DFT results

crystal	system	functional	remark	log10 of the net rate per site in s⁻¹, ignoring competing reactions (150 °C)	log10 of the net rate per site in s⁻¹, ignoring competing reactions (250 °C)	log10 of the net rate per site in s⁻¹, ignoring competing reactions (350 °C)	log10 of the net rate per site in s⁻¹, ignoring competing reactions (450 °C)
β-Si3N4(0001) with 6.0 OH and 6.0 NH per nm², carrying the product of O-H* + MoO2Br2 → O-MoO2Br* + HBr	reaction MoO2Br* + H2 → MoHO2* + HBr, 1.50 nm² supercell, gas pressure 10 Pa	transition-state theory on optB88-vdW//r2SCAN+rVV10	not checked against measurements; the reference surface relaxed to a lower form; the slab has a lower form	-14.9	-11.7	-9.5	-7.9
clean Mo(110) surface	reaction C5H7O2* + H2O → Hacac + OH* at a full inhibitor layer of acetylacetone (enol) (bound by Hacac → C5H7O2* + ½ H2; 3.3 per nm²), 1.54 nm² supercell, gas pressure 10 Pa	transition-state theory on r2SCAN+rVV10	this method missed its lab check on layers' densities and losses; a higher saddle may lie on the way; includes a rearrangement of the surface; the loss may only thin the layer; the reference surface relaxed to a lower form; with estimated vibrations	-13.0	-8.9	-6.2	-4.2